DFT results

Calculations on a substitutional molybdenum impurity at the aluminum site in alpha-alumina [No. 167] (charge 0, spin 3/2, about C3 symmetry, nucleus: Al with 6 O at 1.85 to 2.00 Å, 3.53 Å from the atom with the most spin, mean of 3 alike) with PBEsol on HSE06 geometries yield a ²⁷Al quadrupolar coupling constant of -4.09 MHz and a Voronoi spin population of the atom of 0.006 electrons.